DFT results

In the lab, Fe3Al (Fm-3m) shows a saturation moment per atom of 1.3 μB. When cubic triiron aluminide (Fe3Al) [Fm-3m] is calculated with r²SCAN+rVV10, the total magnetic moment per atom is 1.8 μB/atom.
When Mn2O3 [Pbca] is calculated with HSEsol (remark: in its own antiferromagnetic order), the total magnetic moment per atom is 0.0 μB/atom.